| formula | system | method | remark | thermochemical threshold energy at 0 K [eV] |
|---|---|---|---|---|
| gas-phase dissociative ionization e⁻ + Sn(O)Me → SnO⁺ + CH3 + 2 e⁻ | - | CCSD(T)//ωB97X-D3(BJ) | not checked against measurements | 10.18 |
| dipolar dissociation (DD) channel e⁻ + GaCl2(NH3) → Cl⁻ + [GaCl(NH3)]⁺ + e⁻ (gas phase) | - | ωB97M-V//ωB97X-D3(BJ) | not checked against measurements | 7.06 |
| gas-phase dissociative ionization e⁻ + SiMe3(NHMe) → SiMe3 + NHMe⁺ (rearranged) + 2 e⁻ | - | PBE0-D3(BJ)//ωB97X-D3(BJ) | not checked against measurements | 10.22 |
| fragmentation of gaseous SiCl(NH2)3 into SiCl(NH2)2 and NH2⁻ upon electron capture | - | CCSD(T)//ωB97X-D3(BJ) | not checked against measurements | 4.07 |
| e + IrOBr3 → Br + IrOBr2+ + 2e (dissociative ionization, gas phase) | - | B2GP-PLYP-D3(BJ)//ωB97X-D3(BJ) | not checked against measurements | 10.98 |
| gas-phase ion-pair formation e⁻ + GeCl3(dmae) → GeCl3⁻ + dmae⁺ (rearranged) + e⁻ | dmae: 2-dimethylaminoethoxo | r²SCAN-D4//ωB97X-D3(BJ) | not checked against measurements | 4.84 |
| gas-phase dissociative ionization e⁻ + Sn(OH)(acac) → Sn(OH)⁺ + acac + 2 e⁻ | acac: acetylacetonato | r²SCAN-D4//ωB97X-D3(BJ) | not checked against measurements | 10.68 |
| gas-phase dissociative ionization e⁻ + GaMe3(AsH3) → GaMe3 + AsH3⁺ + 2 e⁻ | - | r²SCAN-D4//ωB97X-D3(BJ) | not checked against measurements | 9.97 |
| gas-phase dissociative electron attachment e⁻ + Zr(MeCp)2(OMe) → Zr(MeCp)(OMe) + MeCp⁻ | - | ωB97M-V//ωB97X-D3(BJ) | not checked against measurements | 2.90 |
| the gas-phase dissociative ionization e⁻ + HfF4(SMe2) → HfF3(SMe2) + F⁺ + 2 e⁻ | - | PBE0-D3(BJ)//ωB97X-D3(BJ) | not checked against measurements | 24.25 |
| gas-phase dissociative electron attachment e⁻ + GeCl3(OtBu) → GeCl3 + OtBu⁻ | - | ωB97M-V//ωB97X-D3(BJ) | not checked against measurements | 1.90 |
| the gas-phase dissociative electron attachment e⁻ + Mo(NtBu)2Br2 → Mo(NtBu)2Br⁻ + Br | - | PBE0-D3(BJ)//ωB97X-D3(BJ) | not checked against measurements | 2.11 |
| gas-phase dissociative electron attachment e⁻ + TaCl4(OiPr) → TaCl4 + OiPr⁻ | - | ωB97M-V//ωB97X-D3(BJ) | not checked against measurements | 2.40 |
| gas-phase dissociative electron attachment e⁻ + W(iPr)F5 → W(iPr)F4⁻ + F | - | PBE0-D3(BJ)//ωB97X-D3(BJ) | not checked against measurements | 2.42 |
| electron-attachment-induced fragmentation of vapor-phase NbH5 into NbH4⁻ and neutral H | - | ωB97M-V//ωB97X-D3(BJ) | not checked against measurements | 0.57 |
| gas-phase dissociative ionization e⁻ + Cu(dmap) → Cu⁺ + dmap + 2 e⁻ | dmap: 1-dimethylamino-2-propoxo | ωB97M-V//ωB97X-D3(BJ) | not checked against measurements | 10.82 |
| electron-attachment-induced fragmentation of vapor-phase IrCl(CO)3 into Ir(CO)3⁻ and neutral Cl | - | PBE0-D3(BJ)//ωB97X-D3(BJ) | not checked against measurements | 1.34 |
| the gas-phase ion-pair formation e⁻ + ZrF3(NH2) → ZrF2(NH2)⁺ + F⁻ + e⁻ | - | PBE0-D3(BJ)//ωB97X-D3(BJ) | not checked against measurements | 10.36 |
| PCl(NCO) + Cl⁻ channel of DEA to gaseous PCl2(NCO) | - | PBE0-D3(BJ)//ωB97X-D3(BJ) | not checked against measurements | -0.27 |
| the gas-phase ion-pair formation e⁻ + MoBr2(CO)2 → MoBr(CO)2⁺ + Br⁻ + e⁻ | - | CCSD(T)//ωB97X-D3(BJ) | not checked against measurements; a ground state's spin is unsure | 7.99 |
| electron-attachment-induced fragmentation of vapor-phase (CF3CO)2O into CF3C(O)OC(O)CF2⁻ and neutral F | parent molecule: trifluoroacetic anhydride | PBE0-D3(BJ)//ωB97X-D3(BJ) | not checked against measurements | 2.15 |
| dissociative (e,2e) ionization of gas-phase PCl2(NCO) to NCO⁺ and neutral PCl2 | - | ωB97M-V//ωB97X-D3(BJ) | not checked against measurements | 15.26 |
| gas-phase dissociative electron attachment e⁻ + InCl(NMe2)2 → In(NMe2)2⁻ + Cl | - | B2GP-PLYP-D3(BJ)//ωB97X-D3(BJ) | not checked against measurements | 1.98 |
| gas-phase dissociative ionization e⁻ + MoCpMe2 → MoMe2 + Cp⁺ + 2 e⁻ | - | PBE0-D3(BJ)//ωB97X-D3(BJ) | not checked against measurements; a ground state's spin is unsure | 11.43 |